{"compound": "Na3BSe3", "space_group": "No. 15", "method": "r2SCAN", "mean Se NN distance [angstrom]": 1.979}
{"compound": "Be4Zn6SeS3Te6", "space_group": "Pm", "method": "PBE", "mean Se NN distance [angstrom]": 2.215, "mean S NN distance [angstrom]": 2.082}
{"compound": "CsK3SeS5", "space_group": "No. 8", "method": "PBEsol", "mean Se NN distance [angstrom]": 2.244, "mean S NN distance [angstrom]": 2.158}
{"compound": "Pb2Ge2Se2STe3", "space_group": "No. 8", "method": "LDA", "mean Se NN distance [angstrom]": 2.711, "mean S NN distance [angstrom]": 2.276}